Computed values

| Crystal | System | Functional | Lowest Wiberg bond order from Bi to the ligand's phosphoryl O | Highest Wiberg bond order from Bi to the ligand's phosphoryl O | Wiberg index for the bismuth–hydroxide bond | Minimum Bi–water Wiberg bond order | Largest Wiberg index between bismuth and any aqua ligand |
|---|---|---|---|---|---|---|---|
| aqueous [Bi(C2H5O7P2)(OH)(H2O)4]⁻ | distorted pentagonal bipyramidal, singlet, ligand bound by 2 phosphoryl O, protonated at alcohol O and phosphoryl O; ligand, in any protonation state: 1-hydroxyethane-1,1-diphosphonate | ωB97M-V/SMD//B3LYP-D4 with no outer waters | 0.36 | 0.43 | 0.67 | 0.10 | 0.17 |